C6H6 adsorbed on Ru/Si-terminated CsCl-type RuSi(110) precovered with 14.4 Si per nm², 0.97 nm² cell | rev-vdW-DF2 | adsorbate C–C bond length: 1.40 Å